First-principles data

gas-phase reaction Mo(acac)3 → Mo(acac)2(CH3) + CH3C(O)CHCO, acac: acetylacetonate; r2SCAN-D4//PBE0-D3(BJ) (remark: not checked against measurements); reaction enthalpy at 298 K 311.3 kJ mol⁻¹
gas-phase addition of SiH2Cl2 to MoO2F2 to form MoO(SiH2ClO)ClF2; ωB97M-V//ωB97X-D3(BJ) (remark: not checked against measurements); enthalpy of reaction at 298 K -46.6 kJ mol⁻¹; molar Gibbs energy change on reaction at 100 °C and a pressure of 1 bar 16.7 kJ mol⁻¹; molar Gibbs energy change on reaction at 200 °C and a pressure of 1 bar 34.6 kJ mol⁻¹; molar Gibbs energy change on reaction at 300 °C and a pressure of 1 bar 52.4 kJ mol⁻¹; molar Gibbs energy change on reaction at 400 °C and a pressure of 1 bar 70.1 kJ mol⁻¹
the gas-phase reaction TiCl3(OiPr) → TiHCl3 + Me2CO; ωB97M(2)//PBE0-D3(BJ) (remark: not checked against measurements); reaction enthalpy at 298 K 252.7 kJ mol⁻¹
gas-phase reaction MgI2 + NH3 → MgI(NH2) + HI; r2SCAN-D4//PBE0-D3(BJ) (remark: not checked against measurements); reaction enthalpy at 298 K 137.8 kJ mol⁻¹
the gas-phase protolysis WH2Cp2 + HCl → WHCp2Cl + H2; PBE0-D3(BJ)//ωB97X-D3(BJ) (remark: the same calculation in ωB97M-V missed its lab check on transition metals' reaction enthalpies); enthalpy of reaction at 298 K -51.5 kJ mol⁻¹
MoCl4 + HCOOH → Mo(HCOO)Cl3 + HCl (gas-phase protonolysis); PW6B95-D3(BJ)//ωB97X-D3(BJ) (remark: the same calculation in ωB97M-V missed its lab check on transition metals' reaction enthalpies); enthalpy of reaction at 298 K 15.9 kJ mol⁻¹
abstraction reaction AlH(CH3)2 + CH3 → AlH(CH2)(CH3) + CH4 in the gas phase; PW6B95-D3(BJ)//ωB97X-D3(BJ); enthalpy of reaction at 298 K -30.4 kJ mol⁻¹
the gas-phase reaction NbMe5 + H2O → NbMe4(OH) + CH4; ωB97M(2)//PBE0-D3(BJ) (remark: not checked against measurements); reaction enthalpy at 298 K -166.0 kJ mol⁻¹